Sr6Y2Al4O15 (C2); r2SCAN; rms displacement of Sr along the a axis at 298 K: 0.096 Å; Sr rms displacement from equilibrium along b, ⟨u_b²⟩^(1/2), at 298 K: 0.109 Å; rms displacement of Sr along c at 298 K: 0.086 Å; rms displacement of Y along the a axis at 298 K: 0.065 Å; Y rms displacement from equilibrium along b, ⟨u_b²⟩^(1/2), at 298 K: 0.067 Å; rms displacement of Y along c at 298 K: 0.069 Å
Tb3FeGaS7 (P6_3, no. 173); r2SCAN; rms displacement of S along c at 298 K: 0.090 Å; root mean square atomic displacement (S, ⊥ c, 298 K): 0.091 Å
C12H12Ag2N8Zn (P-42_1c, no. 114); r²SCAN+rVV10; rms displacement of Ag along c at 298 K: 0.135 Å; root mean square atomic displacement (Ag, ⊥ c, 298 K): 0.147 Å; rms displacement of Zn along c at 298 K: 0.133 Å; root mean square atomic displacement (Zn, ⊥ c, 298 K): 0.114 Å; rms displacement of C along c at 298 K: 0.148 Å; root mean square atomic displacement (C, ⊥ c, 298 K): 0.145 Å
AuCrSe4 (P2/m, no. 10); r2SCAN; rms displacement of Se along the a axis at 298 K: 0.097 Å; Se rms displacement from equilibrium along b, ⟨u_b²⟩^(1/2), at 298 K: 0.087 Å; rms displacement of Se along c at 298 K: 0.098 Å
ilmenite-type ZnGeO3 (R-3, no. 148); r2SCAN; rms displacement of Zn along c at 298 K: 0.085 Å; root mean square atomic displacement (Zn, ⊥ c, 298 K): 0.074 Å; rms displacement of Ge along c at 298 K: 0.066 Å; root mean square atomic displacement (Ge, ⊥ c, 298 K): 0.056 Å; rms displacement of O along c at 298 K: 0.076 Å; root mean square atomic displacement (O, ⊥ c, 298 K): 0.068 Å
Fe2Al3Si3 (P2_1/c, no. 14); r2SCAN; rms displacement of Si along the a axis at 298 K: 0.068 Å; Si rms displacement from equilibrium along b, ⟨u_b²⟩^(1/2), at 298 K: 0.095 Å; rms displacement of Si along c at 298 K: 0.065 Å
BaSrAg2As2 (P-3m1, no. 164); r²SCAN+rVV10; rms displacement of Ba along c at 298 K: 0.095 Å; root mean square atomic displacement (Ba, ⊥ c, 298 K): 0.100 Å; rms displacement of Sr along c at 298 K: 0.094 Å; root mean square atomic displacement (Sr, ⊥ c, 298 K): 0.103 Å; rms displacement of Ag along c at 298 K: 0.124 Å; root mean square atomic displacement (Ag, ⊥ c, 298 K): 0.100 Å
BaZnO2 (Pnma, no. 62); r2SCAN; rms displacement of O along the a axis at 298 K: 0.098 Å; O rms displacement from equilibrium along b, ⟨u_b²⟩^(1/2), at 298 K: 0.094 Å; rms displacement of O along c at 298 K: 0.097 Å
Ga2CrMoO6 (C2/c, no. 15); r²SCAN+U; rms displacement of Ga along the a axis at 298 K: 0.064 Å; Ga rms displacement from equilibrium along b, ⟨u_b²⟩^(1/2), at 298 K: 0.067 Å; rms displacement of Ga along c at 298 K: 0.064 Å; rms displacement of Cr along the a axis at 298 K: 0.062 Å; Cr rms displacement from equilibrium along b, ⟨u_b²⟩^(1/2), at 298 K: 0.058 Å; rms displacement of Cr along c at 298 K: 0.057 Å
orthorhombic-I ZrO2; r2SCAN; rms displacement of Zr along the a axis at 298 K: 0.054 Å; Zr rms displacement from equilibrium along b, ⟨u_b²⟩^(1/2), at 298 K: 0.055 Å; rms displacement of Zr along c at 298 K: 0.053 Å; rms displacement of O along the a axis at 298 K: 0.072 Å; O rms displacement from equilibrium along b, ⟨u_b²⟩^(1/2), at 298 K: 0.069 Å; rms displacement of O along c at 298 K: 0.067 Å
Ca4GeP4 (P42/nmc); r2SCAN; rms displacement of Ca along c at 298 K: 0.110 Å; root mean square atomic displacement (Ca, ⊥ c, 298 K): 0.098 Å; rms displacement of Ge along c at 298 K: 0.081 Å; root mean square atomic displacement (Ge, ⊥ c, 298 K): 0.086 Å; rms displacement of P along c at 298 K: 0.102 Å; root mean square atomic displacement (P, ⊥ c, 298 K): 0.091 Å
NiAl2Cl8 (C2/c); r²SCAN+U+rVV10; rms displacement of Cl along the a axis at 298 K: 0.160 Å; Cl rms displacement from equilibrium along b, ⟨u_b²⟩^(1/2), at 298 K: 0.169 Å; rms displacement of Cl along c at 298 K: 0.141 Å
Rb2Co(H2P2O7)2·2H2O (P-1, no. 2); r²SCAN+U; rms displacement of O along the a axis at 298 K: 0.140 Å; O rms displacement from equilibrium along b, ⟨u_b²⟩^(1/2), at 298 K: 0.150 Å; rms displacement of O along c at 298 K: 0.132 Å
Cu2MnSiS4 (I-42m); r2SCAN; rms displacement of Cu along c at 298 K: 0.125 Å; root mean square atomic displacement (Cu, ⊥ c, 298 K): 0.122 Å; rms displacement of Mn along c at 298 K: 0.127 Å; root mean square atomic displacement (Mn, ⊥ c, 298 K): 0.105 Å; rms displacement of Si along c at 298 K: 0.084 Å; root mean square atomic displacement (Si, ⊥ c, 298 K): 0.085 Å
NiAuF (Pmn2_1, no. 31); r2SCAN; rms displacement of F along the a axis at 298 K: 0.099 Å; F rms displacement from equilibrium along b, ⟨u_b²⟩^(1/2), at 298 K: 0.117 Å; rms displacement of F along c at 298 K: 0.113 Å
Mn2PtSe6 (C2/m, no. 12); r²SCAN+rVV10; rms displacement of Se along the a axis at 298 K: 0.103 Å; Se rms displacement from equilibrium along b, ⟨u_b²⟩^(1/2), at 298 K: 0.091 Å; rms displacement of Se along c at 298 K: 0.098 Å
SrCaLaBiO6 (Pc); r2SCAN; rms displacement of La along the a axis at 298 K: 0.080 Å; La rms displacement from equilibrium along b, ⟨u_b²⟩^(1/2), at 298 K: 0.076 Å; rms displacement of La along c at 298 K: 0.080 Å; rms displacement of Bi along the a axis at 298 K: 0.061 Å; Bi rms displacement from equilibrium along b, ⟨u_b²⟩^(1/2), at 298 K: 0.059 Å; rms displacement of Bi along c at 298 K: 0.060 Å
CoV2S4 (C2/m, no. 12); r2SCAN; rms displacement of Co along the a axis at 298 K: 0.095 Å; Co rms displacement from equilibrium along b, ⟨u_b²⟩^(1/2), at 298 K: 0.101 Å; rms displacement of Co along c at 298 K: 0.092 Å; rms displacement of V along the a axis at 298 K: 0.077 Å; V rms displacement from equilibrium along b, ⟨u_b²⟩^(1/2), at 298 K: 0.071 Å; rms displacement of V along c at 298 K: 0.071 Å
Cs3Sr2USe6 (C2/m, no. 12); r²SCAN+rVV10; rms displacement of Cs along the a axis at 298 K: 0.160 Å; Cs rms displacement from equilibrium along b, ⟨u_b²⟩^(1/2), at 298 K: 0.152 Å; rms displacement of Cs along c at 298 K: 0.134 Å; rms displacement of Sr along the a axis at 298 K: 0.103 Å; Sr rms displacement from equilibrium along b, ⟨u_b²⟩^(1/2), at 298 K: 0.103 Å; rms displacement of Sr along c at 298 K: 0.119 Å
TaCrP (Pnma, no. 62); r2SCAN; rms displacement of Ta along the a axis at 298 K: 0.054 Å; Ta rms displacement from equilibrium along b, ⟨u_b²⟩^(1/2), at 298 K: 0.057 Å; rms displacement of Ta along c at 298 K: 0.054 Å; rms displacement of Cr along the a axis at 298 K: 0.054 Å; Cr rms displacement from equilibrium along b, ⟨u_b²⟩^(1/2), at 298 K: 0.056 Å; rms displacement of Cr along c at 298 K: 0.053 Å
Sr2WN3 (P-1, no. 2); r2SCAN; rms displacement of Sr along the a axis at 298 K: 0.099 Å; Sr rms displacement from equilibrium along b, ⟨u_b²⟩^(1/2), at 298 K: 0.084 Å; rms displacement of Sr along c at 298 K: 0.090 Å; rms displacement of W along the a axis at 298 K: 0.071 Å; W rms displacement from equilibrium along b, ⟨u_b²⟩^(1/2), at 298 K: 0.066 Å; rms displacement of W along c at 298 K: 0.068 Å
MgTiO3 (P-1); r2SCAN; rms displacement of Mg along the a axis at 298 K: 0.078 Å; Mg rms displacement from equilibrium along b, ⟨u_b²⟩^(1/2), at 298 K: 0.097 Å; rms displacement of Mg along c at 298 K: 0.090 Å; rms displacement of Ti along the a axis at 298 K: 0.073 Å; Ti rms displacement from equilibrium along b, ⟨u_b²⟩^(1/2), at 298 K: 0.069 Å; rms displacement of Ti along c at 298 K: 0.093 Å
La2ScGaO6 (P2_1/c, no. 14); r2SCAN; rms displacement of La along the a axis at 298 K: 0.071 Å; La rms displacement from equilibrium along b, ⟨u_b²⟩^(1/2), at 298 K: 0.074 Å; rms displacement of La along c at 298 K: 0.070 Å; rms displacement of Sc along the a axis at 298 K: 0.061 Å; Sc rms displacement from equilibrium along b, ⟨u_b²⟩^(1/2), at 298 K: 0.061 Å; rms displacement of Sc along c at 298 K: 0.061 Å
Rb3I2Cl (P-3m1); r²SCAN+rVV10; rms displacement of Rb along c at 298 K: 0.187 Å; root mean square atomic displacement (Rb, ⊥ c, 298 K): 0.184 Å; rms displacement of I along c at 298 K: 0.185 Å; root mean square atomic displacement (I, ⊥ c, 298 K): 0.187 Å; rms displacement of Cl along c at 298 K: 0.186 Å; root mean square atomic displacement (Cl, ⊥ c, 298 K): 0.180 Å
orthorhombic LiTiO(PO4); r2SCAN; rms displacement of P along the a axis at 298 K: 0.067 Å; P rms displacement from equilibrium along b, ⟨u_b²⟩^(1/2), at 298 K: 0.058 Å; rms displacement of P along c at 298 K: 0.059 Å; rms displacement of O along the a axis at 298 K: 0.088 Å; O rms displacement from equilibrium along b, ⟨u_b²⟩^(1/2), at 298 K: 0.088 Å; rms displacement of O along c at 298 K: 0.081 Å
Mg(ClO3)2·2H2O (P2_1/c, no. 14); r²SCAN+rVV10; rms displacement of Cl along the a axis at 298 K: 0.124 Å; Cl rms displacement from equilibrium along b, ⟨u_b²⟩^(1/2), at 298 K: 0.123 Å; rms displacement of Cl along c at 298 K: 0.108 Å; rms displacement of O along the a axis at 298 K: 0.145 Å; O rms displacement from equilibrium along b, ⟨u_b²⟩^(1/2), at 298 K: 0.156 Å; rms displacement of O along c at 298 K: 0.136 Å
Ag2GaS3 (Cc, no. 9); r2SCAN; rms displacement of S along the a axis at 298 K: 0.132 Å; S rms displacement from equilibrium along b, ⟨u_b²⟩^(1/2), at 298 K: 0.125 Å; rms displacement of S along c at 298 K: 0.129 Å
MgBe2Te3 (Cc); r²SCAN+rVV10; rms displacement of Mg along the a axis at 298 K: 0.118 Å; Mg rms displacement from equilibrium along b, ⟨u_b²⟩^(1/2), at 298 K: 0.116 Å; rms displacement of Mg along c at 298 K: 0.123 Å; rms displacement of Be along the a axis at 298 K: 0.112 Å; Be rms displacement from equilibrium along b, ⟨u_b²⟩^(1/2), at 298 K: 0.110 Å; rms displacement of Be along c at 298 K: 0.111 Å
As2SeS2 (P2_1/c, no. 14); r²SCAN+rVV10; rms displacement of S along the a axis at 298 K: 0.169 Å; S rms displacement from equilibrium along b, ⟨u_b²⟩^(1/2), at 298 K: 0.125 Å; rms displacement of S along c at 298 K: 0.114 Å
AgGeSbO5 (C2/c); r2SCAN; rms displacement of Ag along the a axis at 298 K: 0.130 Å; Ag rms displacement from equilibrium along b, ⟨u_b²⟩^(1/2), at 298 K: 0.079 Å; rms displacement of Ag along c at 298 K: 0.204 Å; rms displacement of Ge along the a axis at 298 K: 0.066 Å; Ge rms displacement from equilibrium along b, ⟨u_b²⟩^(1/2), at 298 K: 0.061 Å; rms displacement of Ge along c at 298 K: 0.073 Å
Cu2O3 (Cmmm); r2SCAN; rms displacement of Cu along the a axis at 298 K: 0.084 Å; Cu rms displacement from equilibrium along b, ⟨u_b²⟩^(1/2), at 298 K: 0.065 Å; rms displacement of Cu along c at 298 K: 0.066 Å; rms displacement of O along the a axis at 298 K: 0.093 Å; O rms displacement from equilibrium along b, ⟨u_b²⟩^(1/2), at 298 K: 0.079 Å; rms displacement of O along c at 298 K: 0.080 Å
cotunnite-type SrH2 (Pnma, no. 62); r2SCAN; rms displacement of Sr along the a axis at 298 K: 0.097 Å; Sr rms displacement from equilibrium along b, ⟨u_b²⟩^(1/2), at 298 K: 0.095 Å; rms displacement of Sr along c at 298 K: 0.097 Å; rms displacement of H along the a axis at 298 K: 0.168 Å; H rms displacement from equilibrium along b, ⟨u_b²⟩^(1/2), at 298 K: 0.167 Å; rms displacement of H along c at 298 K: 0.165 Å